Within RPBE//r2SCAN+rVV10, the etch step *YCl + HCl(g) → *YCl-Cl + H (on 1 O) (HCl splitting its H-Cl bond; once the site has reacted with 1 HCl) on bare bixbyite Y2O3(111) (1.94 nm² cell) (remark: not checked against measurements) is found to have an energy of adsorption before reaction (negative = favourable) of 0.00 eV and an energy of the product state with respect to the non-interacting reactants of -0.99 eV.
Within ωB97M-V/SMD//B3LYP-D4, the first intermediate in the aqueous cleavage of the Si-Si bond of Si(OH)3-SiH2PH2 (a cluster model of phosphorus-doped silicon) by HF (3 further explicit waters, etchant at 1 mol/L, associative path; at this point: adduct) is found to have a Wiberg bond order (WBO) of the silicon–silicon bond to the leaving group of 0.85, an IAO charge on the central Si atom of 1.56 e, a net atomic charge of the leaving Si from IAO population analysis of 0.27 e and a new-bond Si–F Wiberg index of 0.45.
N_O near the a-Al2O3/a-InGaZn4O7 interface (6.4 Å into the amorphous InGaZn4O7 from interface 1, at a site bonded to 1 Ga + 1 In + 2 Zn) was studied in HSE06 hybrid DFT (remark: one site in one model), where its total spin magnetization in charge state +3 equals 2 μB, its minimum bond length at the N atom (N–O bond), charge state +3 equals 1.242 Å, its intrinsic atomic orbital (IAO) partial charge of N in charge state +3 equals -0.13 e and its largest Hirshfeld-projected spin on any one atom, an N atom, charge state +3 equals 1.08 μB.
initially clean monoclinic WO3(001) with 3.7 HF per nm² adsorbed (1.08 nm² cell) was studied in r2SCAN+rVV10, where its initial mean Bader charge of surface O later bonded to 2 added H equals -0.80 e and its Q_Bader (mean, after modification) of surface O bonded to 2 added H equals -1.21 e.